crystal, symmetry, system, method, result
monoclinic ordered Ta0.75Nb0.25N, Pm, -, r2SCAN, density of electronic states g(E) within roughly 0.4 eV on either side of the Fermi level 0.268 states/eV per atom
trigonal ordered In0.75Ga0.25Se, P3m1, "neutral In vacancy (V_{In}) (site 3 of 3), supercell of 32 atoms", PBE+D3(BJ), mean radial shift ⟨Δr⟩ of the defect's first neighbours (negative if inward) -0.761 Å; largest displacement of a host atom 1.347 Å